Simulation summary

With r2SCAN+rVV10, we obtain for monoclinic Cs2AsGeH in P21/m (remark: doubtful) a harmonic average of the effective mass of holes over crystal directions of 0.543 m_0.

Calculations on rhombohedral In2CoFe4 in R-3m (-1.5% strain applied along the [0001] axis) with PET-OMat-S (machine-learned potential) yield an energy difference ΔE with respect to the unstrained lattice of 1.899 meV/atom and a σ_uniaxial (tensile > 0) of -2.993 GPa.

Calculations on orthorhombic Al5Ag6Ti in Cmmm (under biaxial strain of +1% in the (001) plane) with SevenNet-0 (machine-learned potential) yield an energy difference ΔE with respect to the unstrained lattice of 0.730 meV/atom and a mean in-plane stress σ∥ (positive = tensile) of 0.673 GPa.

With DFT-HSE06, we obtain for rhombohedral TlScSe2 in R-3m a calculated band gap Eg of 1.1 eV.